At the LDA level, polar orthorhombic (Pca21) Hf₀.₅Zr₀.₅O₂ with Tb on 12.5% of the cation sites and compensating vacancies on 3.12% of the O sites (cell and ions relaxed to zero stress, single Hf₁₄Zr₁₄Tb₄O₆₂ SQS cell, single-domain state, 1 along the long axis, 3 along P measured from the fluorite phase) (remark: not checked against measurements) shows a piezoelectric charge constant d31 of 3.7 pm/V, a piezoelectric charge constant d32 of -3.6 pm/V, a piezoelectric charge constant d15 of 4.7 pm/V and a piezoelectric charge constant d24 of 13.7 pm/V.